* *CH3C(O)2CHC(CH2)O → *CH3C(O)2CHC(CH)O + *H over Ru(10-11): r²SCAN+rVV10//rev-vdW-DF2 (remark: not checked against measurements) ΔrE for separately adsorbed species 0.01 eV
* elementary step H2O* + Br* → HBr* + OH* on Mo(111): r²SCAN+rVV10//rev-vdW-DF2 (remark: not checked against measurements) ΔrE for separately adsorbed species 1.58 eV